| Crystal | Symmetry | System | Theory | Remark | Electron band mass [m_e] | measured |
|---|---|---|---|---|---|---|
| rutile SnO2 | P42/mnm | +1.5% uniaxial strain along [001] | PBE | - | 0.15 | unstrained SnO2 (rutile, P42/mnm): electron mass 0.24 m_e |
| ordered BaHf0.5Zr0.5O3 | P4/mmm, no. 123 | - | revPBE | - | 0.50 | - |
| SnSb2S2Te2 | - | sheet, +4% biaxial strain in its plane | PBE | doubtful: the gap is so narrow that the bands may be inverted | 0.22 | - |
| HfZr3O8 | Pmm2 | -2% biaxial strain in the (100) plane | PBEsol | - | 0.75 | - |
| BaPbHf2O6 | Amm2, no. 38 | - | PBEsol | - | 0.93 | - |
| ordered BaZr0.5Ti0.5O3 | P4/mmm, no. 123 | - | PW91 | - | 0.63 | - |
| BaSrTiSnO6 | F-43m, no. 216 | - | LAK | doubtful | 3.40 | - |
| LiYTe2 | R3m, no. 160 | - | r2SCAN | - | 2.18 | - |
| ordered Sc0.5In0.5N | P-6m2, no. 187 | - | SCAN | - | 0.13 | - |
| ordered W0.25Mo0.75Te2 | Imm2, no. 44 | biaxial ε∥ = -1%, (010) plane | rev-vdW-DF2 | doubtful | 0.45 | - |
| Sr2AlNbO6 | P4/mmm | -3% biaxial strain in the (100) plane, other dimensions held | PW91 | doubtful | 0.40 | - |
| WSe3 | P-421m, no. 113 | - | PBE | - | 3.50 | - |